DFT results

According to HSE06, the (1 0 1) surface of Ga4CuAg [P4/mmm] (10.2 Å thick film) has a theoretical electronic band gap of 0.00 eV.
In experiments on bulk YB2 (P6/mmm), the band gap is 0 eV (metallic, no gap). According to HSE12, the (10-11) surface of AlB2-type YB2 [P6/mmm] (6.8 Å thick film) has a theoretical electronic band gap of 0.00 eV.
According to HSE06, the (10-10) surface of TiPo [P63/mmc] (6.5 Å thick film) has a theoretical electronic band gap of 0.00 eV.
At the HSE06+D3 level, ZrHfS2Se2 [P21/m] shows a theoretical electronic band gap of 1.35 eV.
According to r2SCAN+D3(BJ), Cu2BrCl3 [Pm] (remark: doubtful) has a theoretical electronic band gap of 0.24 eV.
According to HSE06, K2CsI3 [P-3m1] has a theoretical electronic band gap of 4.83 eV.
At the r2SCAN level, Ni4InSb [Cmcm] shows a theoretical electronic band gap of 0.00 eV.
According to HISS, a slab cut parallel to the (10-10) plane of W6Ta (~10 Å slab cut parallel to {541} of the cubic parent structure, with Re occupying the outermost W sites) has a theoretical electronic band gap of 0.00 eV.
At the HSE06 level, the (1 1 0) surface of CuRhYLa [F-43m] (12.3 Å thick film) shows a theoretical electronic band gap of 0.00 eV.
At the r2SCAN level, the (11-20) surface of MoWTa2C4 [P3m1] (7.4 Å thick film) shows a theoretical electronic band gap of 0.00 eV.
According to SCAN+rVV10, the (001) surface of ZnGeO3 [Pnma] (10.0 Å film) has a theoretical electronic band gap of 1.89 eV.
At the HISS level, the (1 0 0) surface of Ir2YP2 [P4/nmm] (6.1 Å thick film) shows a theoretical electronic band gap of 0.00 eV.
At the PBEsol level, the (1 1 0) surface of SnPd2Pt2 [C2/m] (10.2 Å thick film) shows a theoretical electronic band gap of 0.00 eV.
According to HSE06, SnLiRbBrCl5 [P1] has a theoretical electronic band gap of 4.02 eV.
At the PBEsol level, the (10-10) surface of Ag6Y2Ca [P6/mmm] (21.0 Å thick film) shows a theoretical electronic band gap of 0.00 eV.
At the HSE06 level, LaRuIrAsP [C2221] shows a theoretical electronic band gap of 0.00 eV.
According to HSE06, In4SbTe3 [I4/mmm] has a theoretical electronic band gap of 0.00 eV.
At the HSE06 level, In6AsP5 [P31m] shows a theoretical electronic band gap of 1.29 eV.
At the HSE06 level, the (1 0 0) surface of alpha-ThCl4 (9.7 Å thick film) shows a theoretical electronic band gap of 5.61 eV.
According to HSE06, the (0 0 1) surface of CsO4Br [I41/amd] (14.8 Å thick film) has a theoretical electronic band gap of 5.88 eV.
At the mBJ level, LuMoN3 [R3c] shows a theoretical electronic band gap of 1.82 eV.
According to HSE06+D3, a sheet of ScBiTe3 [R3m] (1 layer) has a theoretical electronic band gap of 1.84 eV.
At the HSEsol level, Cu3Na3P2Se2S6 [P1] shows a theoretical electronic band gap of 2.81 eV.
At the vdW-DF3-opt1 level, the (11-20) surface of MoN2 [P-6m2] (11.5 Å thick film) shows a theoretical electronic band gap of 0.00 eV.